{"compound": "Y3IrPd3 intermetallic", "space_group": "R-3, No. 148", "system": "helium in an interstitial position (He_i)", "method": "r2SCAN", "net cell magnetic moment change ΔM for one added He atom [μB]": 0.00}
{"compound": "hafnium gallium germanide (Hf4GaGe)", "space_group": "I422, No. 97", "system": "helium in an interstitial position (He_i)", "method": "r2SCAN", "net cell magnetic moment change ΔM for one added He atom [μB]": 0.00}
{"compound": "half-Heusler HfRhSb", "space_group": "F-43m, No. 216", "system": "helium in an interstitial position (He_i)", "method": "r2SCAN", "net cell magnetic moment change ΔM for one added He atom [μB]": 0.00}
{"compound": "Hf4SiC2", "space_group": "Cmcm, No. 63", "system": "helium in an interstitial position (He_i)", "method": "r2SCAN", "net cell magnetic moment change ΔM for one added He atom [μB]": 0.00}